First-principles data

- Ti2TaCo3 (space group P4/mmm), (101) facet, 11.0 Å thick: r2SCAN+rVV10 computed band gap Eg 0.00 eV
- ZrPo (space group P63/mmc), (10-10) surface, 13.0 Å film: r2SCAN N(E) within ~0.2 eV of EF 0.329 states/eV per atom